Computed values

beta-gallium oxide, Fe(Ga)-H(i), charge +1, spin 5/2, on the Ga site with 6 O at a mean 2.00 Å, about Cs symmetry, nucleus: O with 1 H at 1.05 Å, 2 Ga at 1.93 Å and 1 Fe at 2.16 Å, 2.16 Å from the atom with the most spin
functional: r2SCAN on HSE06 geometries
¹⁷O quadrupole coupling constant: 2.03 MHz
site spin magnetisation (Voronoi-cell integration): 0.054 electrons

baddeleyite-type hafnium oxide, Ti(Hf)-H(i), charge 0, spin 1/2, about C1 symmetry, nucleus: O with 1 Ti at 2.09 Å and 3 Hf at 2.12 to 2.22 Å, 2.09 Å from the atom with the most spin
functional: r2SCAN on HSE06 geometries
¹⁷O quadrupole coupling constant: 0.72 MHz
site spin magnetisation (Voronoi-cell integration): 0.025 electrons